Calculated properties

TiNbGeC (space group P-6m2, No. 187) / r2SCAN / formation energy: -0.74 eV per atom
Cu2AuGa (space group P4/mmm) / r2SCAN / formation energy: -0.09 eV per atom
LiTlZnCl4 (space group P2_1/m, No. 11) / r2SCAN+rVV10 / formation energy: -1.55 eV per atom
CaIn (space group Pm-3m, No. 221) / r2SCAN / formation energy: -0.58 eV per atom
Ti8MoSb2 (space group Immm, No. 71) / r2SCAN / formation energy: -0.27 eV per atom
Ba5Ni (space group Cm, No. 8) / r2SCAN / formation energy: 0.08 eV per atom
HfO2 (space group C2/m) / r2SCAN / formation energy: -3.72 eV per atom [expt.: HfO2 (phase not stated): formation enthalpy = -1118 kJ/mol (298 K)]
NiPdPt4 (space group P4/mmm) / r2SCAN / formation energy: -0.07 eV per atom
RaHoAgS3 (space group C2/m, No. 12) / r2SCAN+rVV10 / formation energy: -1.85 eV per atom
In2SnO5 (space group Pnma, No. 62) / r2SCAN / formation energy: -1.78 eV per atom
CaZn2IrO6 (space group C2/c, No. 15) / r2SCAN / formation energy: -1.59 eV per atom
GaGeF5 (space group Immm, No. 71) / r2SCAN / formation energy: -2.48 eV per atom